- m-ZrO2, substitutional La impurity at the Zr site, charge -1, atom: Zr with 7 O at 1.98 to 2.27 Å, 4.0 Å from the defect: r2SCAN ΔSCF (remark: such values missed their lab check, which had only other elements) E_B(Zr 3d) − E_B(Zr 3d, perfect crystal) -0.30 eV, initial-state Zr 3d binding-energy shift with respect to the pristine crystal -0.30 eV, final-state contribution to the Zr 3d core-level shift relative to the perfect crystal 0.00 eV